Task: estimate the r2SCAN+rVV10 result for triclinic PtCd15Hg8Se16S8 (space group #1).
Answer: magnetic moment per atom 0.00 μ_B/atom

Task: estimate the DFT (r2SCAN) result for orthorhombic Zn4Pd4Ti3 (space group #71).
Answer: shear modulus 46 GPa and E 126 GPa

Task: estimate the hybrid DFT (HSE06) result for monoclinic ordered Mg0.5Cd0.5Te0.75Se0.25 (space group #5).
Answer: computed minimum direct band gap 2.32 eV

Task: estimate the hybrid DFT (HSE06) result for orthorhombic Mg2GeO4 (space group #74).
Answer: computed minimum direct band gap 5.06 eV and computed band gap in the presence of spin-orbit coupling 4.93 eV
Experimentally, Mg2GeO4 (spinel, Fd-3m) has an optical gap of 5.1 eV (film, spectroscopic ellipsometry).

Q: What does the study of doping limits (r2SCAN, against HSE06's band edges) give for monoclinic Na2PO3 (space group #12)?
A: The n-type doping limit below the conduction band minimum is 2.403 eV and the p-type pinning energy relative to the VBM is 2.42 eV.

Task: estimate the hybrid DFT (HSE06) result for cubic Zr2Dy2O7 (space group #227) (remark: 4f levels left out).
Answer: computed minimum direct band gap 4.38 eV

Q: What does DFT (r2SCAN) give for ScZrAs2 (space group I41/amd)?
A: The compression modulus is 110 GPa.

Task: estimate the G0W0@r2SCAN (with r2SCAN's spin-orbit coupling added) result for monoclinic SnZrO4 (space group #13).
Answer: computed G0W0+SOC direct band gap 5.85 eV and computed energy of the minimum direct gap above Eg in G₀W₀ with SO coupling 0.11 eV